hexagonal GaV3C2 [P63/mmc] by HSEsol → density of states within about 0.4 eV of the Fermi level 0.383 states/eV per atom